Relaxed structures from a DFT study of interstitial As at the 90° Shockley partial in Si (Fd-3m)

They can include metastable forms and reference structures, such as a clean host or a free molecule. Learned potentials proposed many of the starting structures, and made any amorphous part.

The defect in the dipole's cell (AsSi576, charge -1), relaxed in r2SCAN:
577
Lattice="18.8602 -18.9094 0.0129 21.0645 18.9094 -0.0214 0 0 15.3992" pbc="T T T"
Si 19.643 -16.154 0.026
Si 21.831 -15.355 0.025
Si 15.065 -13.013 0.024
Si 21.739 -12.999 0.019
Si 17.286 -12.216 0.024
Si 23.922 -12.173 0.015
Si 10.561 -9.867 0.027
Si 17.26 -9.851 0.019
Si 23.892 -9.835 0.009
Si 12.792 -9.052 0.006
Si 19.484 -9.066 0.015
Si 19.515 -6.708 0.014
Si 28.299 -5.964 0.006
Si 8.266 -5.888 0.018
Si 15.077 -5.899 0.01
Si 21.739 -5.92 0.008
Si 21.845 -3.568 0.009
Si 28.333 -3.633 0.019
Si 8.192 -3.515 0.006
Si 15.176 -3.534 0.009
Si 30.517 -2.876 0.04
Si 3.687 -2.759 0.027
Si 17.449 -2.762 0.008
Si 17.745 -0.413 0.017
Si 36.666 -0.398 0.005
Si 34.422 0.333 0.038
Si 1.099 0.395 0.035
Si 19.983 0.391 0.004
Si 20.266 2.742 0.015
Si 33.986 2.686 0.02
Si 7.345 2.787 0.006
Si 13.749 2.888 0.02
Si 29.285 3.417 0.043
Si 22.515 3.537 0.021
Si 36.201 3.529 0.012
Si 15.958 3.598 0.011
Si 29.383 5.83 0.049
Si 16.022 5.934 0.009
Si 22.63 5.896 0.016
Si 31.619 6.648 0.014
Si 18.233 6.705 0.008
Si 24.875 6.675 0.03
Si 24.899 9.042 0.015
Si 18.255 9.052 0.005
Si 13.852 9.819 0.017
Si 20.463 9.846 0.005
Si 27.135 9.823 0.023
Si 13.821 12.153 0.033
Si 20.429 12.202 -0.001
Si 27.109 12.199 0.01
Si 16.013 12.939 0.003
Si 22.637 12.995 0.003
Si 22.542 15.353 -0.001
Si 18.114 16.153 0.006
Si 3.361 -0.399 0.086
Si 7.638 0.424 0.077
Si 26.95 2.766 0.076
Si 30.266 -0.569 0.152
Si 26.432 0.48 0.251
Si 13.351 0.606 0.267
Si 11.139 0.612 1.261
Si 11.726 -3.429 1.812
Si 10.582 2.863 1.763
Si 16.324 -16.148 1.946
Si 18.426 -12.992 1.945
Si 25.031 -12.961 1.925
Si 13.9 -12.261 1.95
Si 20.633 -12.203 1.942
Si 13.898 -9.869 1.938
Si 20.6 -9.847 1.937
Si 27.193 -9.817 1.903
Si 16.136 -9.068 1.946
Si 29.413 -9.088 1.918
Si 22.807 -9.046 1.936
Si 29.398 -6.764 1.913
Si 16.17 -6.692 1.947
Si 22.833 -6.696 1.934
Si 9.442 -6.64 1.939
Si 18.416 -5.914 1.941
Si 25.047 -5.911 1.922
Si 11.693 -5.828 1.876
Si 18.522 -3.55 1.945
Si 25.14 -3.558 1.929
Si 20.771 -2.757 1.936
As 33.744 -2.787 1.938
Si 14.063 -2.707 1.913
Si 27.337 -2.731 1.937
Si 33.142 -0.427 1.882
Si 23.255 0.394 1.918
Si 37.737 0.404 1.92
Si 16.972 2.747 1.939
Si 23.611 2.744 1.945
Si 4.082 2.759 1.94
Si 32.725 3.375 1.941
Si 19.197 3.541 1.941
Si 6.233 3.606 1.91
Si 12.717 3.724 1.923
Si 32.727 5.791 1.934
Si 19.305 5.897 1.934
Si 12.741 6.031 1.928
Si 14.956 6.732 1.932
Si 21.529 6.694 1.937
Si 8.349 6.768 1.862
Si 14.959 9.06 1.935
Si 21.563 9.054 1.933
Si 17.159 9.839 1.929
Si 23.786 9.848 1.937
Si 17.13 12.182 1.924
Si 23.761 12.211 1.931
Si 19.32 12.986 1.925
Si 25.986 13.007 1.934
Si 19.224 15.336 1.919
Si 21.408 16.146 1.922
Si 21.101 18.506 1.928
Si 18.525 -15.349 1.951
Si 9.437 -9.043 1.952
Si 31.591 -5.969 1.975
Si 31.531 -3.623 2.006
Si 4.841 -3.536 1.955
Si 7.065 -2.709 1.963
Si 14.533 -0.38 2.012
Si 21.007 -0.4 1.952
Si 4.49 0.412 2.008
Si 16.75 0.393 1.965
Si 30.38 2.646 2.013
Si 25.876 3.58 1.993
Si 25.983 5.932 1.984
Si 28.258 6.644 1.975
Si 28.271 9.034 1.953
Si 27.533 -0.358 2.063
Si 6.801 -0.342 2.113
Si 29.822 0.34 2.258
Si 11.239 -0.347 3.468
Si 34.427 0.345 3.707
Si 9.473 3.679 3.698
Si 26.095 -9.071 3.836
Si 26.097 -6.743 3.843
Si 12.796 -6.639 3.832
Si 28.309 -6.026 3.834
Si 28.327 -3.715 3.822
Si 10.665 -2.653 3.76
Si 36.68 -0.394 3.839
Si 34.009 2.694 3.835
Si 13.69 2.775 3.829
Si 36.221 3.533 3.846
Si 9.456 6.004 3.763
Si 11.649 6.769 3.848
Si 11.643 9.089 3.847
Si 16.022 12.944 3.848
Si 22.529 15.343 3.847
Si 18.129 16.157 3.838
Si 19.652 -16.147 3.876
Si 21.838 -15.345 3.876
Si 15.076 -13.012 3.868
Si 21.74 -12.995 3.867
Si 17.297 -12.215 3.87
Si 23.932 -12.197 3.86
Si 10.551 -9.877 3.873
Si 17.268 -9.851 3.866
Si 23.895 -9.854 3.856
Si 19.492 -9.064 3.863
Si 12.779 -9.038 3.855
Si 19.524 -6.705 3.862
Si 15.057 -5.877 3.87
Si 21.746 -5.909 3.859
Si 8.329 -5.805 3.873
Si 21.849 -3.554 3.858
Si 34.843 -3.625 3.903
Si 15.13 -3.5 3.876
Si 8.317 -3.391 3.862
Si 3.665 -2.766 3.871
Si 24.073 -2.763 3.852
Si 17.422 -2.75 3.873
Si 3.346 -0.406 3.878
Si 17.703 -0.398 3.937
Si 24.272 -0.408 3.861
Si 1.116 0.404 3.857
Si 13.435 0.418 3.905
Si 19.961 0.397 3.9
Si 26.477 0.38 3.938
Si 20.264 2.748 3.871
Si 26.97 2.711 3.914
Si 7.3 2.889 3.861
Si 15.907 3.543 3.859
Si 22.513 3.543 3.864
Si 29.358 5.815 3.921
Si 16.002 5.894 3.854
Si 22.63 5.91 3.864
Si 31.612 6.627 3.864
Si 18.216 6.682 3.857
Si 24.866 6.728 3.887
Si 18.246 9.033 3.85
Si 24.905 9.09 3.874
Si 13.858 9.823 3.856
Si 20.454 9.834 3.857
Si 27.153 9.869 3.867
Si 13.834 12.152 3.868
Si 20.423 12.19 3.851
Si 27.151 12.257 3.858
Si 22.628 12.987 3.854
Si 30.47 -2.855 3.98
Si 29.321 3.413 3.969
Si 7.712 0.599 4.129
Si 29.937 -0.607 4.47
Si 9.914 0.603 5.13
Si 27.741 -0.608 5.573
Si 10.45 2.847 5.631
Si 11.714 -3.44 5.746
Si 33.498 -0.402 5.693
Si 8.363 6.744 5.713
Si 16.315 -16.153 5.799
Si 18.52 -15.356 5.803
Si 18.423 -12.998 5.798
Si 25.029 -12.948 5.798
Si 13.947 -12.211 5.792
Si 20.631 -12.209 5.795
Si 20.595 -9.853 5.79
Si 13.92 -9.836 5.779
Si 27.2 -9.833 5.755
Si 9.434 -9.051 5.799
Si 16.155 -9.053 5.788
Si 22.803 -9.06 5.781
Si 29.405 -9.066 5.781
Si 9.438 -6.65 5.795
Si 16.184 -6.686 5.784
Si 22.825 -6.714 5.782
Si 29.402 -6.742 5.778
Si 31.61 -6.008 5.812
Si 18.428 -5.91 5.786
Si 25.037 -5.941 5.771
Si 11.685 -5.837 5.771
Si 31.591 -3.687 5.84
Si 4.825 -3.55 5.79
Si 18.534 -3.552 5.786
Si 25.107 -3.605 5.773
Si 27.322 -2.892 5.754
Si 20.782 -2.754 5.786
Si 33.71 -2.776 5.776
Si 7.034 -2.711 5.779
Si 14.02 -2.702 5.825
Si 21.043 -0.403 5.809
Si 4.328 0.406 5.831
Si 23.273 0.403 5.794
Si 37.771 0.406 5.755
Si 16.953 2.744 5.792
Si 4.085 2.77 5.79
Si 23.597 2.754 5.795
Si 19.186 3.537 5.791
Si 25.87 3.544 5.81
Si 32.872 3.501 5.788
Si 6.241 3.626 5.805
Si 12.664 3.576 5.754
Si 12.711 5.92 5.756
Si 19.298 5.896 5.786
Si 25.97 5.909 5.805
Si 32.792 5.875 5.784
Si 14.923 6.686 5.773
Si 21.525 6.689 5.789
Si 28.232 6.666 5.815
Si 14.946 9.024 5.772
Si 21.559 9.05 5.784
Si 28.261 9.051 5.795
Si 17.151 9.812 5.771
Si 23.779 9.852 5.797
Si 17.131 12.156 5.766
Si 23.752 12.21 5.785
Si 19.317 12.982 5.773
Si 25.976 12.997 5.782
Si 19.228 15.338 5.766
Si 21.416 16.147 5.774
Si 21.153 18.514 5.777
Si 6.535 -0.377 5.889
Si 16.578 0.402 5.86
Si 30.645 2.678 5.871
Si 14.26 -0.34 5.956
Si 31.297 0.372 6.074
Si 9.818 -0.378 7.316
Si 26.774 0.334 7.524
Si 10.413 -2.686 7.604
Si 24.451 -0.408 7.641
Si 34.536 0.363 7.628
Si 9.468 3.669 7.59
Si 9.446 5.991 7.64
Si 19.652 -16.15 7.731
Si 21.838 -15.35 7.728
Si 15.077 -13 7.724
Si 21.746 -12.993 7.72
Si 17.298 -12.206 7.724
Si 23.93 -12.165 7.715
Si 10.554 -9.87 7.725
Si 17.268 -9.841 7.719
Si 23.905 -9.824 7.709
Si 12.789 -9.058 7.706
Si 19.493 -9.056 7.715
Si 26.113 -9.044 7.681
Si 12.818 -6.673 7.682
Si 19.525 -6.695 7.715
Si 26.135 -6.705 7.692
Si 8.264 -5.887 7.719
Si 15.074 -5.902 7.712
Si 21.753 -5.904 7.709
Si 28.35 -5.945 7.706
Si 28.398 -3.602 7.71
Si 34.834 -3.639 7.664
Si 8.19 -3.514 7.707
Si 15.171 -3.536 7.711
Si 21.863 -3.545 7.71
Si 3.687 -2.758 7.73
Si 17.444 -2.761 7.712
Si 24.1 -2.753 7.696
Si 17.735 -0.411 7.725
Si 36.748 -0.409 7.681
Si 19.971 0.395 7.716
Si 20.26 2.746 7.718
Si 27.026 2.696 7.684
Si 34.023 2.701 7.723
Si 7.344 2.785 7.706
Si 13.745 2.889 7.72
Si 29.339 3.437 7.731
Si 22.511 3.54 7.722
Si 36.232 3.544 7.714
Si 15.953 3.602 7.711
Si 29.365 5.832 7.722
Si 16.019 5.937 7.706
Si 22.621 5.9 7.719
Si 31.616 6.638 7.708
Si 11.652 6.727 7.675
Si 18.229 6.708 7.709
Si 24.865 6.683 7.733
Si 11.652 9.047 7.672
Si 24.894 9.05 7.721
Si 18.252 9.054 7.705
Si 13.863 9.793 7.698
Si 20.46 9.847 7.708
Si 27.132 9.827 7.725
Si 13.849 12.117 7.707
Si 20.428 12.202 7.703
Si 27.107 12.202 7.711
Si 16.032 12.934 7.679
Si 22.634 12.999 7.711
Si 22.541 15.354 7.704
Si 18.125 16.134 7.686
Si 30.617 -2.872 7.798
Si 3.375 -0.398 7.8
Si 1.122 0.4 7.758
Si 7.634 0.423 7.779
Si 13.346 0.607 7.969
Si 31.184 -0.62 8.227
Si 11.136 0.612 8.962
Si 33.339 -0.618 9.37
Si 11.724 -3.43 9.513
Si 27.613 -0.418 9.524
Si 10.58 2.863 9.464
Si 18.427 -12.993 9.647
Si 25.028 -12.966 9.626
Si 13.901 -12.26 9.647
Si 20.634 -12.202 9.642
Si 13.897 -9.868 9.639
Si 20.603 -9.846 9.637
Si 27.19 -9.831 9.602
Si 16.137 -9.068 9.646
Si 29.413 -9.124 9.609
Si 22.811 -9.045 9.635
Si 29.414 -6.812 9.601
Si 16.172 -6.691 9.647
Si 22.842 -6.695 9.631
Si 9.44 -6.644 9.639
Si 18.419 -5.912 9.641
Si 25.059 -5.912 9.618
Si 11.691 -5.83 9.577
Si 25.161 -3.559 9.618
Si 18.526 -3.548 9.644
Si 33.775 -2.907 9.606
Si 20.778 -2.755 9.633
Si 27.38 -2.783 9.635
Si 14.06 -2.707 9.614
Si 21.055 -0.403 9.626
Si 23.333 0.383 9.581
Si 37.73 0.402 9.63
Si 23.628 2.735 9.632
Si 4.082 2.756 9.644
Si 16.968 2.753 9.641
Si 32.741 3.382 9.638
Si 19.194 3.545 9.644
Si 25.923 3.483 9.645
Si 6.233 3.602 9.611
Si 12.714 3.724 9.624
Si 32.726 5.797 9.633
Si 19.301 5.901 9.638
Si 25.994 5.862 9.642
Si 12.739 6.031 9.628
Si 14.955 6.729 9.633
Si 21.528 6.694 9.643
Si 8.346 6.758 9.561
Si 28.27 9.024 9.646
Si 14.96 9.055 9.634
Si 21.56 9.055 9.637
Si 17.158 9.841 9.629
Si 23.785 9.845 9.644
Si 17.124 12.183 9.622
Si 23.759 12.21 9.638
Si 19.314 12.986 9.627
Si 25.984 13.005 9.638
Si 19.218 15.336 9.619
Si 21.402 16.144 9.626
Si 21.098 18.503 9.639
Si 16.327 -16.149 9.655
Si 18.528 -15.349 9.654
Si 9.436 -9.049 9.653
Si 31.618 -6.083 9.661
Si 31.636 -3.779 9.676
Si 4.837 -3.538 9.66
Si 7.062 -2.71 9.666
Si 14.528 -0.378 9.714
Si 4.494 0.411 9.72
Si 16.742 0.398 9.668
Si 30.389 2.66 9.709
Si 28.257 6.625 9.669
Si 6.804 -0.343 9.819
Si 29.832 0.349 9.807
Si 11.237 -0.347 11.169
Si 34.272 0.327 11.4
Si 26.534 0.369 11.409
Si 9.473 3.678 11.4
Si 26.091 -9.077 11.534
Si 26.099 -6.751 11.541
Si 12.797 -6.639 11.532
Si 28.322 -6.075 11.517
Si 28.376 -3.776 11.513
Si 24.083 -2.771 11.537
Si 10.664 -2.654 11.46
Si 24.324 -0.426 11.533
Si 36.578 -0.415 11.492
Si 13.689 2.778 11.531
Si 36.199 3.52 11.547
Si 9.454 6.001 11.464
Si 18.112 16.145 11.54
Si 19.648 -16.151 11.581
Si 21.835 -15.348 11.578
Si 15.062 -13.021 11.57
Si 21.737 -12.998 11.568
Si 17.286 -12.223 11.569
Si 23.929 -12.201 11.56
Si 10.553 -9.88 11.574
Si 17.264 -9.857 11.566
Si 23.893 -9.859 11.555
Si 19.489 -9.068 11.562
Si 12.78 -9.038 11.556
Si 19.525 -6.708 11.559
Si 15.058 -5.876 11.569
Si 21.748 -5.912 11.554
Si 8.328 -5.81 11.573
Si 21.855 -3.558 11.553
Si 34.826 -3.625 11.574
Si 15.132 -3.499 11.574
Si 8.316 -3.395 11.562
Si 30.553 -2.988 11.577
Si 3.658 -2.769 11.575
Si 17.425 -2.749 11.57
Si 3.337 -0.409 11.585
Si 17.721 -0.399 11.625
Si 1.101 0.4 11.569
Si 13.433 0.421 11.607
Si 19.989 0.391 11.577
Si 20.276 2.743 11.563
Si 26.997 2.687 11.608
Si 33.972 2.693 11.55
Si 7.301 2.887 11.563
Si 15.905 3.549 11.562
Si 22.528 3.531 11.559
Si 29.365 5.814 11.619
Si 15.998 5.901 11.56
Si 22.638 5.897 11.561
Si 31.614 6.627 11.569
Si 18.213 6.688 11.562
Si 24.888 6.674 11.57
Si 11.647 6.764 11.55
Si 18.24 9.04 11.556
Si 11.642 9.082 11.551
Si 24.917 9.052 11.562
Si 13.863 9.8 11.566
Si 20.449 9.837 11.561
Si 27.157 9.853 11.567
Si 13.847 12.118 11.583
Si 20.415 12.193 11.555
Si 27.152 12.245 11.556
Si 16.022 12.945 11.554
Si 22.623 12.986 11.558
Si 22.52 15.342 11.553
Si 29.316 3.419 11.667
Si 7.716 0.599 11.832
Si 30.123 -0.723 11.86
Si 27.968 -0.773 12.787
Si 9.916 0.604 12.832
Si 10.452 2.848 13.332
Si 11.716 -3.441 13.445
Si 27.347 -2.923 13.417
Si 37.669 0.386 13.441
Si 8.36 6.742 13.413
Si 16.291 -16.162 13.499
Si 18.502 -15.365 13.501
Si 18.412 -13.006 13.498
Si 25.026 -12.95 13.498
Si 13.931 -12.222 13.494
Si 20.622 -12.215 13.493
Si 20.59 -9.859 13.489
Si 13.916 -9.843 13.479
Si 27.195 -9.836 13.455
Si 9.435 -9.056 13.5
Si 16.15 -9.057 13.488
Si 22.798 -9.064 13.479
Si 29.401 -9.071 13.485
Si 9.44 -6.655 13.494
Si 16.184 -6.689 13.483
Si 22.823 -6.716 13.479
Si 29.389 -6.75 13.486
Si 31.601 -6.021 13.511
Si 18.427 -5.914 13.483
Si 25.034 -5.936 13.465
Si 11.686 -5.838 13.47
Si 31.582 -3.704 13.529
Si 4.824 -3.556 13.488
Si 18.537 -3.555 13.481
Si 25.118 -3.596 13.458
Si 20.785 -2.76 13.479
Si 33.703 -2.801 13.475
Si 7.034 -2.714 13.478
Si 14.023 -2.701 13.523
Si 21.061 -0.409 13.489
Si 33.466 -0.443 13.45
Si 4.33 0.404 13.529
Si 23.294 0.394 13.464
Si 16.959 2.743 13.488
Si 23.604 2.742 13.494
Si 4.084 2.768 13.489
Si 19.194 3.533 13.485
Si 25.874 3.506 13.515
Si 32.796 3.476 13.496
Si 6.24 3.625 13.505
Si 12.664 3.58 13.458
Si 12.709 5.924 13.462
Si 19.303 5.893 13.483
Si 25.99 5.875 13.505
Si 32.778 5.858 13.491
Si 14.922 6.69 13.485
Si 21.533 6.683 13.486
Si 28.248 6.651 13.529
Si 14.942 9.029 13.493
Si 21.562 9.044 13.481
Si 28.264 9.036 13.497
Si 17.146 9.82 13.482
Si 23.787 9.832 13.485
Si 17.12 12.167 13.476
Si 23.756 12.197 13.477
Si 19.307 12.989 13.478
Si 25.978 12.99 13.479
Si 19.212 15.346 13.473
Si 21.402 16.148 13.479
Si 21.088 18.51 13.465
Si 6.536 -0.379 13.588
Si 31.268 0.323 13.626
Si 16.591 0.401 13.551
Si 30.539 2.605 13.572
Si 14.269 -0.34 13.651
Si 28.442 0.514 14.558
Si 9.82 -0.378 15.015
Si 10.415 -2.686 15.302
Si 9.469 3.672 15.291
Si 9.446 5.995 15.341
Si 26.096 -9.059 15.38
Si 12.823 -6.669 15.381
Si 26.1 -6.727 15.393
Si 34.828 -3.632 15.365
Si 24.075 -2.792 15.394
Si 24.3 -0.45 15.39
Si 11.651 6.736 15.381
Si 11.645 9.059 15.383
